DFT results

At the DFT (r2SCAN) level, Ag2CuAsO4 (-111) (P1, triclinic) shows an E_surf of 0.5 J m-2.
According to DFT (r2SCAN), Ca6PbO8 (311) (Fm-3m, cubic) has an E_surf of 1.3 J m-2.